Calculated properties

| Formula | Symmetry | System | Functional | Remark | Formation enthalpy [eV] |
|---|---|---|---|---|---|
| intermetallic PtPd5 | #12 | neutral Pd-site vacancy (VPd) (site 3 of 3), 36-atom supercell, Pt-rich conditions | BEEF-vdW | doubtful: it includes the strain energy of another functional's geometry | 0.95 |
| intermetallic La4Ir3Cu | #25 | neutral Ir-site vacancy (VIr) (site 2 of 3), 32-site supercell, all Δμ = 0 relative to the elemental phases | PET-OMat-S (machine-learned potential) | - | 0.97 |
| YSO | Cmce | neutral Y vacancy, 36-atom cell, from the pure elements | DFT-r2SCAN | - | 10.33 |
| indium gallium aluminum phosphide InGaAl2P4 | #121 | neutral Ga on the Al site (GaAl), 40-site supercell, all Δμ = 0 relative to the elemental phases | AM05 | doubtful: it includes the strain energy of another functional's geometry | 0.27 |
| orthorhombic AlBiO4 | #65 | neutral Al-on-Bi antisite, vs. pure elements, 24 atoms/cell | DFT-PBEsol | - | -2.51 |
| tantalum vanadium silicide Ta5V5Si6 | #38 | neutral Ta-site vacancy (v_Ta) (next to 5 Si, 6 Ta and 4 V), 32-site supercell, all Δμ = 0 relative to the elemental phases | DFT-PBEsol | - | 2.91 |
| intermetallic MoPt12In3 | #123 | neutral Pt-site vacancy (VPt) (site 2 of 5), 32-site supercell, all Δμ = 0 relative to the elemental phases | SCAN+rVV10 | doubtful: it includes the strain energy of another functional's geometry | 1.57 |
| manganese hafnium arsenide MnHfAs2 | #164 | neutral C at an interstitial site (C_i), 32-site supercell, all Δμ = 0 relative to the elemental phases | MACE-MPA-0 (machine-learned potential) | - | 1.52 |
| La4SbSe2S | #74 | neutral La-site vacancy (VLa) (next to 2 S, 1 Sb and 3 Se), 32-site supercell, all Δμ = 0 relative to the elemental phases | DFT-PBEsol | - | 2.83 |
| ZrZn3 | Pm-3m | neutral Zn vacancy, 32-atom cell, Zr-rich | TM | doubtful: it includes the strain energy of another functional's geometry | 1.54 |
| Ag6Sn5 | C2/m | neutral Ag vacancy (12-fold site), 33-atom cell, Ag-rich | DFT-PBEsol | - | 0.66 |
| Ba2SrCa | P4mm | neutral Ba-on-Sr antisite, 32-atom cell, from the pure elements | DFT-HSE06 | doubtful: it includes the strain energy of another functional's geometry | 0.07 |